First-principles data

Formula	Symmetry	Theory	Near-Fermi-level density of states (DOS, window half-width ≈ 0.2 eV) [states/eV per atom]
AlBiH₆	Fm-3m, #225	PBEsol	0.101